Calculated properties

We ran r²SCAN on trigonal CsZnBiF6 [P312] (-1.5% biaxial strain in the (10-10) plane) (remark: without LO-TO splitting) and found that its highest zone-center phonon frequency is 438 cm⁻¹.